Calculated properties

clean copper (111) surface, reaction [C4H9S]* + HfCl4 → Cl* + [C4H9S]HfCl3 at a full inhibitor layer of butanethiol (bound by BuSH → C4H9S* + ½ H2; 6.1 per nm²), 1.48 nm² surface unit cell, gas-phase pressure of 10 Pa
functional: transition-state theory on r²SCAN+rVV10
remark: not checked against measurements; from a constrained structure, not a true saddle; the final products' energy is unknown; with estimated vibrations
log10 of the net rate per site in s⁻¹, ignoring competing reactions (150 °C): -39.9
log10 of the net rate per site in s⁻¹, ignoring competing reactions (250 °C): -32.2
log10 of the net rate per site in s⁻¹, ignoring competing reactions (350 °C): -27.0

bare Mo(110) substrate, ordered monolayer of the alcohol C12H26O (R-OH → RO* + ½ H2, R = dodecyl), grafting density 4.09 molecules/nm², 2 per simulation cell
functional: rev-vdW-DF2
remark: this kind of calculation missed its lab check
monolayer thickness (from the uncoated surface's top atom to the molecules', not counting H): 12.7 Å

Si(100)-(2×1), with one OH and one H on each dimer, and every OH on the same side of the row, then modified (OH replaced by F: 1.7 per nm²), recoil ejection of F from the surface, kick along the outward normal to the F atom, which has 1 F-Si bond to the surface and lies 0.66 Å below the highest atom, 1.18 nm² cell at 0 K, one trajectory after a recoil of 6.878 eV
functional: r²SCAN molecular dynamics
greatest force pulling the F back: 3.84 eV/Å
rise of the F at the greatest force: 0.45 Å
angle of its flight from the normal (as the F comes clear): 20 degrees
kinetic energy of its lateral motion (as the F comes clear): 0.13 eV
kinetic energy of the slab (as the F comes clear): 0.31 eV
largest displacement in the slab (as the F comes clear): 0.62 Å

amorphous SiO₂ with 4.1 OH/nm², reaction O-[C5H13O2Si]* + MoCl5 → O-MoCl4* + [C5H13O2Si]Cl at a full inhibitor layer of trimethoxy(propyl)silane (bound by Si(nPr)(OMe)3 + H* → SiC5H13O2* + CH4O; 2.8 per nm²), 1.45 nm² surface unit cell, gas-phase pressure of 10 Pa
functional: transition-state theory on HSE06-D3(BJ)//r²SCAN+rVV10
remark: not checked against measurements; an unconfirmed saddle; one patch of a glass that a learned potential made; the separated products may be too high; the slab has a lower form; with estimated vibrations
log10 of the net rate per site in s⁻¹, ignoring competing reactions (250 °C): -19.8
log10 of the net rate per site in s⁻¹, ignoring competing reactions (400 °C): -15.5
log10 of the net rate per site in s⁻¹, ignoring competing reactions (550 °C): -12.7

gaseous Nb(NMe2)3, name: tris(dimethylamido)niobium
functional: ωB97X-D3(BJ)
Hirshfeld charge on the Nb atom: 0.55 e
least positive Hirshfeld charge on one dimethylamido ligand: -0.22 e
most positive Hirshfeld charge on one dimethylamido ligand: -0.17 e
Hirshfeld spin population on the Nb atom: 1.79
lowest Hirshfeld spin population on one dimethylamido ligand: 0.07
highest Hirshfeld spin population on one dimethylamido ligand: 0.10

amorphous Al₂O₃ with 7.2 OH groups/nm², C atom (in CO2; bonded to 2 O, and to O of the surface) of reacted CO2 (turned into CHO3 (with OH from the slab, on Al)), 0.90 nm⁻² coverage
functional: r²SCAN ΔSCF on r²SCAN+rVV10 geometries
remark: not checked against measurements; one small patch, and a learned potential made the glass; the surface is metastable, as it has a lower form; other products may be lower
initial-state part of the C 1s shift (relative to C bonded to 2 O in gaseous CO2): -0.03 eV

Al₃Hf intermetallic (I4/mmm), D0₂₂ phase
functional: r²SCAN + defect scattering theory
remark: not checked against measurements; spin-orbit coupling would change it
residual resistivity per at.% of excess Hf (dilute limit, with Hf on Al's site as the compensating defect, at the 2b Al site): 7.91 μΩ cm

free pair of neutral oxygen and sulfur atoms, lowest-energy spin-unrestricted solution found
functional: scalar-relativistic Hartree-Fock
remark: unlike r2SCAN's
net number of unpaired spins (0.125 Å apart): 2
net number of unpaired spins (0.15 Å apart): 2

gas-phase dissociative ionization e⁻ + NHtBu → tBu + NH⁺ + 2 e⁻, parent molecule: tert-butylaminyl radical
functional: B2GP-PLYP-D3(BJ)//ωB97X-D3(BJ)
remark: not checked against measurements; a ground state's spin is unsure
thermochemical threshold energy at 0 K: 16.72 eV

bare TiN(100) slab, reaction C6H6 → C6H5* + H* (by C-H scission, on the surface's metal atoms), 1.16 nm² surface unit cell, gas-phase pressure of 10 Pa
functional: transition-state theory on rev-vdW-DF2//r²SCAN+rVV10
remark: this method missed its lab check on sticking probabilities; its electronic state is in doubt
Arrhenius activation energy of the reaction from the adsorbed state (250 °C): 1.74 eV
log10 of the rate constant of the reaction from the adsorbed state in s⁻¹ (250 °C): -3.7
log10 of the reverse rate constant in s⁻¹ (250 °C): 7.3
log10 of the reaction probability per collision (250 °C): -13.8

InGaZnO₄ (amorphous), O atom (bonded to 1 In and 2 Ga at 1.84 to 2.12 Å), non-defective cell, melt-quench realization 3
functional: LAK on r²SCAN geometries
remark: such values missed their lab check; a learned potential made the glass
quadrupole coupling C_Q of ¹⁷O: 5.04 MHz

amorphous mixed oxide of indium, gallium and zinc in the atomic proportions 3:1:2, O atom (bonded to 1 In, 1 Ga and 2 Zn; 3.62 Å from the defect) at interstitial H (charge +1; as a hydroxyl; nearest metals Zn at 2.3 Å, Zn at 2.3 Å, Zn at 2.5 Å, In at 2.6 Å and In at 2.7 Å)
functional: HSE06 on r²SCAN geometries
remark: such values missed their lab check; a learned potential made the glass
quadrupole coupling C_Q of ¹⁷O: -3.86 MHz